Computed values

ωB97M-V//ωB97X-D3(BJ) predicts that gaseous MoH2Cl2 has a ground-state spin multiplicity of 3.
r²SCAN ΔSCF on r²SCAN+rVV10 geometries gives a C atom (bonded to 3 H and O) of intact adsorbed MeOH on pristine α-Al₂O₃(11̄02) (adsorbed at an areal density of 0.82/nm²) (remark: not checked against measurements) a core-level C 1s binding-energy shift (relative to C bonded to 3 H and O in gaseous MeOH) of -0.42 eV, an initial-state part of the C 1s shift (relative to C bonded to 3 H and O in gaseous MeOH) of 0.83 eV and a final-state (screening) part of the C 1s shift (relative to C bonded to 3 H and O in gaseous MeOH) of -1.25 eV.
HSE06-D3(BJ)//r²SCAN+rVV10 with a ωB97M-V cluster correction gives the etch step (*CH2)Si(CH3)3 + HCl(g) → *CH3 + SiCl(CH3)3(g) (HCl breaking the last Si-C back bond) on (101) surface of α-cristobalite SiO₂ with a single-silanol density of 4.9 nm⁻² (lateral cell size: 1.63 nm²) (remark: not checked against measurements) an adsorption energy before reaction (negative if bound) of -0.33 eV, a reaction energy (from the separated reactants to the separated products) of -0.80 eV, a reaction energy (from the separated reactants to the adsorbed products, before desorption) of -1.45 eV and a desorption energy of the gaseous product of 0.65 eV.
HSE06 on r²SCAN geometries gives an O atom (bonded to 1 In, 1 Ga and 1 Zn; 2.58 Å from the defect) at an O vacancy holding one H (charge -1; as H on metal; the missing O was bonded to 3 In and 1 Zn; nearest metals In at 2.1 Å, In at 2.1 Å, In at 2.4 Å, Zn at 2.4 Å and Zn at 3.0 Å) in amorphous InGaZnO4 (remark: such values missed their lab check; a learned potential made the glass; it may ionize in a larger cell; metals trap two of the electrons, and in HSE06 such forms are almost never as stable as charge +1) a quadrupole coupling C_Q of ¹⁷O of 4.71 MHz.
HSE06 on r²SCAN geometries predicts that Si:V (Fd-3m, [V] = 7.7×10²⁰ cm⁻³, 1.56% of Si sites) (neutral dopants in a periodic supercell, undoped r2SCAN lattice parameters, without SOC) (remark: not checked against measurements; unreliable, as the coarse k-mesh may polarize the carriers falsely; its carriers are neither clearly free nor bound) has a spin splitting of the conduction band edge (minority minus majority) of -0.017 eV.
RPBE-D3//r²SCAN+rVV10 gives CoCp(CO)2 adsorbed on hydroxylated bixbyite In2O3(111), with 3.4 bridging OH per nm² (associative (non-dissociative) adsorption at 0.56 nm⁻²) (remark: not checked against measurements; a bond of the surface opens) an adsorption energy (negative if bound) of -0.47 eV.
GGA-PBEsol gives the band of the C-H stretch of CH bonded to two C and Ru (4 modes per cell) at the reacting site after the step N-H* + Ru(EtCp)(dmpd) → N-Ru(EtCp)* + Hdmpd (dmpd = 2,4-dimethylpentadienyl) on β-Si₃N₄(0001) with NH₂ and NH coverages of 6.0 and 6.0 nm⁻² (slab model with a cell area of 1.5 nm²) (remark: the product may have lower forms) a mean length of the stretching bonds of 1.093 Å.
rev-vdW-DF2 gives P ingress at the Si-terminated (112) face of WSi₂ (tetragonal) (1.2 × 10¹⁴ P atoms/cm², from the preferred adsorption site to the preferred site up to 2.15 Å below the surface) (remark: not checked against measurements; rough, as the saddle is mainly a motion of other atoms; the saddle leads to a state with a displaced host atom) a zero-point correction to the barrier of 0 eV and a rate prefactor (300 °C) of 3.6e+12 s⁻¹.
r²SCAN gives a suspended (0001)-oriented film, 1.08 nm in thickness, of osmium (P6₃/mmc, No. 194) (5 atomic layers thick, top surface covered by an ordered fluorine overlayer at 7.7 atoms nm⁻², T = 300 K, current ∥ [11̄00]) (remark: not checked against measurements) a ballistic conductance per width of 17.6 G₀/nm, a ballistic conductance per cross-sectional area of 1.26 ×10¹⁵ S/m², a ratio to the bulk's ballistic conductance per area of 1.12, a ratio to the bulk's conductivity (at the same constant relaxation time) of 0.802 and a ratio to the clean film's ballistic conductance (along the same crystal direction) of 0.809.
r²SCAN+rVV10 gives atomic N adsorbed on GaN(10-10), with one OH on each top Ga and one H on each top N (areal density of adsorbates: 1.01 nm⁻²) (remark: not checked against measurements; at best metastable, as a reacted form is lower in r2SCAN+rVV10; a bond of the surface opens) an adsorption energy (negative if bound) of -1.09 eV and an adsorption energy (against half a free N2 molecule) of 3.71 eV.
LAK on r²SCAN geometries gives a Ga atom (bonded to 4 O at 1.80 to 1.92 Å) in amorphous oxide of Ga and Zn in the atomic ratio 1:5 (melt-quench model no. 3, without defects) (remark: such values missed their lab check; a learned potential made the glass) a quadrupole coupling C_Q of ⁷¹Ga of 12.5 MHz.
r²SCAN+rVV10 with HSE06 band edges gives tin on the magnesium site in ordered Mg₀.₅Zn₀.₅Se (P4̄m2, No. 115) (chemically ordered alloy, elemental reservoirs (Δμi = 0 for all species)) (remark: not checked against measurements) a formation energy with Fermi level in mid gap of 3.04 eV and a most stable charge with Fermi level in mid gap of 1 e.
HISS predicts that an O vacancy with added F near the SiO₂/Si(001) interface (model 3) (1.8 Å from interface 1 on the amorphous SiO₂ side) (remark: one site in one model; shallow levels aren't counted; its depth differs with its charge) has a stable charge with the Fermi level at the VBM of Si of 1 e and a stable charge with the Fermi level at the CBM of Si of 0.00 e.
r²SCAN molecular dynamics predicts that one impact of a neutral 50 eV Ar atom on chlorine-terminated silicon (111) surface with one Cl on each topmost atom (normal incidence, aimed 0.1 Å from the highest Si atom, on a line passing 0.10 Å from an Cl 2.1 Å above the top and 0.10 Å from an Si at the top, slab at 0 K, at the moment of greatest force on the projectile) (remark: the slab is thin for this impact; one trajectory, not a mean) has a depth of the projectile (below the host's highest atom, negative above it) of -3.17 Å.
r²SCAN+rVV10 gives the reaction Si-O + HBr → Si-Br + H-O of one molecule with one Si-O bond in borophosphosilicate glass (BPSG) with 3 B and 2 P atoms per 14 Si atoms (Si₂₈B₆P₄O₇₅ cell) (for one representative 1.62 Å Si–O bond, attacked Si coordinated by 4 O, leaving O by 2 Si, Si–O–Si angle 142°) (remark: this method missed its lab check on reaction energies; the glass is a bond-switching model; the attacked bond doesn't fully break) a free energy of reaction (each gas at 1 bar, 25 °C) of 1.92 eV, a free energy of reaction (each gas at 1 bar, 400 °C) of 2.51 eV and a free energy of reaction (each gas at 1 bar, 900 °C) of 3.28 eV.
r²SCAN gives silicon carbide (P6₃mc, No. 186) (6H, uniaxial tensile stress along [21̄1̄0]) a transverse strain (perpendicular to the load and to [0001], at 15% tensile strain) of -3.3 %, a transverse strain (perpendicular to the load and to [0001], at 17.5% tensile strain) of -3.8 %, a transverse strain (perpendicular to the load and to [0001], at 20% tensile strain) of -4.4 %, a transverse strain (perpendicular to the load and to [0001], at 22.5% tensile strain) of -5.0 %, a transverse strain (perpendicular to the load and to [0001], at 25% tensile strain) of -5.7 % and a transverse strain (perpendicular to the load and to [0001], at 27.5% tensile strain) of -6.5 %.
r²SCAN predicts that a Zn atom (bonded to 4 O; 2.31 Å from the defect) at an O vacancy (charge 0; the missing O was bonded to 1 Ga and 3 Zn; nearest metals Zn at 1.6 Å, Zn at 1.7 Å, Ga at 1.8 Å, Zn at 2.3 Å and Zn at 3.5 Å) in amorphous oxide of Ga and Zn in the atomic ratio 1:2 (remark: not checked against measurements; a learned potential made the glass; with the core hole its sign may differ) has an initial-state Zn 1s binding-energy shift (relative to its element's mean in the defect-free film) of 0.48 eV and an initial-state Zn 1s binding-energy shift (relative to the same atom without the defect) of 0.15 eV.
RPBE//rev-vdW-DF2 predicts that H adatom on the mixed Co/Si-terminated CoSi(100) surface with 1.9 Cp per nm² preadsorbed (periodic surface cell of 1.56 square nanometres) (remark: the same calculation in rev-vdW-DF2 missed its lab check on clean surfaces; the clean surface's cell may differ in width) has a change in adsorption energy from the clean surface (positive if weaker) of 0.01 eV.
r²SCAN+rVV10//rev-vdW-DF2 gives the reaction SiH3CH3* → SiH2CH3* + H* on Si-terminated tetragonal MoSi2(112) precovered with 12.1 O per nm² (1.24 nm² cell) (remark: the same calculation in rev-vdW-DF2 missed its lab check on clean surfaces' barriers; the surface itself rearranges; the layer has a lower arrangement that the search missed; may include a further rebuilding of the surface) an activation barrier from the adsorbed reactant of 1.55 eV and a reverse activation barrier from the separately adsorbed products of 1.69 eV.
r²SCAN with a full core hole predicts that an O atom (neighbours Ga at 1.92 Å (which has 4 O), Zn at 2.00 Å (4 O), Zn at 2.01 Å (4 O), Zn at 2.15 Å (4 O); 3.04 Å from the defect) at an O vacancy (charge 0; the missing O was bonded to 2 Ga and 1 Zn; nearest metals Ga at 1.7 Å, Zn at 1.9 Å, Ga at 2.9 Å, Ga at 3.0 Å and Ga at 3.6 Å) in amorphous oxide of Ga and Zn in the atomic ratio 1:1 (remark: such values missed their lab check; a learned potential made the glass; includes a lasting rearrangement of the glass) has a shift of the onset of the O K-edge absorption (relative to the same atom without the defect) of 0.85 eV and a shift of the centroid of the O K-edge absorption (relative to the same atom without the defect) of -0.01 eV.
r²SCAN predicts that substitutional sodium in carbon (Fd3̄m, No. 227) (total spin moment of 1 μB in the -2 charge state and 0 μB in the -3 charge state) (remark: an unsure charge correction; the carrier changes its orbital on the way; such barriers missed their lab check, and real ones can be far lower) has a classical capture barrier from the configuration-coordinate curves (electron capture at charge -2) of 0.00 eV.
ωB97X-D3(BJ) gives the gas-phase protolysis Al(CH3)2Cl + CH3CH(CH3)OH → Al(CH3CH(CH3)O)(CH3)Cl + CH4 a Al-O distance (new bond in the first product) of 1.68 Å, a Al-O Mayer bond order (new bond in the first product) of 1.22, a Hirshfeld charge on the Al in the first product of 0.60 e, a H-C distance (new bond in the second product) of 1.10 Å and a H-C Mayer bond order (new bond in the second product) of 1.00.
r²SCAN+rVV10 gives the reaction B2H6 → H* + B2H5* (dissociative adsorption) on Al(111) surface, no adsorbates or surface termination groups (1.10 nm² simulation cell) (remark: this method missed its lab check on barriers) an activation barrier (from the adsorbed state) of 1.10 eV, a transition-state energy (relative to the separated reactants) of 0.90 eV, a reverse barrier of 0.30 eV and an overall barrier (largest rise from any state to a later one) of 1.10 eV.
r²SCAN+rVV10 on rev-vdW-DF2 geometries predicts that an ordered monolayer of the thiol C6HF5S (R-SH → RS* + H*, R = pentafluorophenyl, H* on a surface anion) on pristine (001) facet of monoclinic-phase HfO₂ (remark: this kind of calculation missed its lab check; at one density or more, includes a rearrangement of the surface; at one density or more, the reference surface relaxed to a lower form) has a packing density with the lowest energy per molecule (out of 1.9, 2.53 and 3.79) of 1.90 molecules/nm².